Simulation summary

| formula | symmetry | case | method | remark | result |
|---|---|---|---|---|---|
| In4AlP3Bi2 | I-4m2 | - | DFT-PBEsol | - | polycrystalline shear modulus in the Voigt-Reuss-Hill approximation 22.83 GPa; isotropic Young's modulus in the Voigt–Reuss–Hill (VRH) scheme 59.87 GPa; C11 86.72 GPa; C12 31.89 GPa; C13 41.78 GPa; C33 71.29 GPa |
| intermetallic Ag7Cd | Fm-3m | - | SevenNet-0 (machine-learned potential) | - | polycrystalline shear modulus in the Voigt-Reuss-Hill approximation 15.33 GPa; isotropic Young's modulus in the Voigt–Reuss–Hill (VRH) scheme 43.46 GPa; C11 100.1 GPa; C12 80.97 GPa; C44 21.01 GPa; polycrystalline Poisson's ratio ν (Hill average) 0.417 |
| intermetallic NbW2CoAl2 | Pmma | - | SevenNet-0 (machine-learned potential) | doubtful: it relaxed to a cell whose proportions differ from the given one's by over 8% | polycrystalline shear modulus in the Voigt-Reuss-Hill approximation 49.32 GPa; isotropic Young's modulus in the Voigt–Reuss–Hill (VRH) scheme 137.1 GPa; polycrystalline Poisson's ratio ν (Hill average) 0.390; longitudinal sound speed in the polycrystalline material 5.093 km s⁻¹; transverse acoustic velocity v_T in polycrystalline form 2.163 km s⁻¹; Debye temperature derived from elastic moduli 294.8 K |
| CsRhS2 (cesium rhodium sulfide) | R3m | - | DFT (r2SCAN) | - | polycrystalline shear modulus in the Voigt-Reuss-Hill approximation 37.18 GPa; isotropic Young's modulus in the Voigt–Reuss–Hill (VRH) scheme 94.59 GPa; C11 135.0 GPa; C12 48.38 GPa; C13 37.51 GPa |
| V6CrGe (vanadium chromium germanide) | P-3 | - | PET-OMat-S (machine-learned potential) | - | polycrystalline shear modulus in the Voigt-Reuss-Hill approximation 76.76 GPa; isotropic Young's modulus in the Voigt–Reuss–Hill (VRH) scheme 202.4 GPa; highest Gamma-point phonon wavenumber of the calculated cell 315.3 cm^-1; E − E(Pm-3 ordering) -20.45 meV atom⁻¹; polycrystalline Poisson's ratio ν (Hill average) 0.318; longitudinal sound speed in the polycrystalline material 6.538 km s⁻¹ |
| Na2SiSe3 | P21/c | - | MACE-MPA-0 (machine-learned potential) | - | polycrystalline shear modulus in the Voigt-Reuss-Hill approximation 9.49 GPa; isotropic Young's modulus in the Voigt–Reuss–Hill (VRH) scheme 24.38 GPa; polycrystalline Poisson's ratio ν (Hill average) 0.284; longitudinal sound speed in the polycrystalline material 3.115 km s⁻¹; transverse acoustic velocity v_T in polycrystalline form 1.710 km s⁻¹; Debye temperature derived from elastic moduli 190.3 K |
| Yb2NiPdSb2 (ytterbium nickel palladium antimonide) | P-4m2 | - | SevenNet-l3i5 (machine-learned potential) | - | polycrystalline shear modulus in the Voigt-Reuss-Hill approximation 21.28 GPa; isotropic Young's modulus in the Voigt–Reuss–Hill (VRH) scheme 57.83 GPa; C11 99.96 GPa; C12 58.63 GPa; C13 48.31 GPa; C33 105.8 GPa |
| ordered BaZn0.5Mg0.5 | Imm2 | - | PET-OMat-S (machine-learned potential) | - | polycrystalline shear modulus in the Voigt-Reuss-Hill approximation 9.16 GPa; isotropic Young's modulus in the Voigt–Reuss–Hill (VRH) scheme 23.39 GPa; polycrystalline Poisson's ratio ν (Hill average) 0.277; longitudinal sound speed in the polycrystalline material 2.680 km s⁻¹; transverse acoustic velocity v_T in polycrystalline form 1.488 km s⁻¹; Debye temperature derived from elastic moduli 148.7 K |
| As2In5N3 | R3m | - | PET-OMat-S (machine-learned potential) | - | polycrystalline shear modulus in the Voigt-Reuss-Hill approximation 26.32 GPa; isotropic Young's modulus in the Voigt–Reuss–Hill (VRH) scheme 70.54 GPa; C11 105.4 GPa; C12 55.06 GPa; C13 50.59 GPa; C33 141.8 GPa |
| RuPt4NiSi4 (ruthenium platinum nickel silicide) | Amm2 | keeping the RuPt4NiGe4 lattice | PET-OMat-S (machine-learned potential) | - | polycrystalline shear modulus in the Voigt-Reuss-Hill approximation 45.07 GPa; isotropic Young's modulus in the Voigt–Reuss–Hill (VRH) scheme 120.5 GPa; polycrystalline Poisson's ratio ν (Hill average) 0.337; longitudinal sound speed in the polycrystalline material 4.067 km s⁻¹; transverse acoustic velocity v_T in polycrystalline form 2.018 km s⁻¹; Debye temperature derived from elastic moduli 268.8 K |
| intermetallic Ta7Li6 | R-3m | - | PET-OMAD-S (machine-learned potential) | - | polycrystalline shear modulus in the Voigt-Reuss-Hill approximation 28.88 GPa; isotropic Young's modulus in the Voigt–Reuss–Hill (VRH) scheme 78.79 GPa; C11 178.6 GPa; C12 135.5 GPa; C13 52.79 GPa; C33 106.3 GPa |
| intermetallic Mg3PtAg2 | P4/mmm | - | SevenNet-0 (machine-learned potential) | - | polycrystalline shear modulus in the Voigt-Reuss-Hill approximation 14.44 GPa; isotropic Young's modulus in the Voigt–Reuss–Hill (VRH) scheme 40.68 GPa; C11 82.86 GPa; C12 78.79 GPa; C13 68.24 GPa; C33 77.42 GPa |